Simulation summary

| Compound | Space group | System | Theory | Remark | Hole mass (harmonic mean over directions) [m_e] |
|---|---|---|---|---|---|
| RbCdCl2Br | P4/mmm | +2% uniaxial strain along [001], other dimensions held | LDA | - | 0.569 |
| tetragonal CaTiO3 | I4/mcm, tetragonal | +0.8% axial strain in the [100] direction | HSE06 | doubtful | 1.718 |
| AgCdPS4 | I-4, tetragonal | using the NaCdPS4 cell parameters | WC | - | 1.002 |
| AlB4N5 | I-4m2, tetragonal | (100) biaxial strain, ε = -1% | PBEsol | doubtful | 0.943 |